Calculated properties

According to GGA-PBEsol, Sc2Ni4AlSi3 in P-4m2 has a V/N of 14 Å³/atom.

According to GGA-PBEsol, NpAlGa in P6/mmm (ordered P6/mmm structure with 40% unlike-atom pairs) has a V/N of 18 Å³/atom.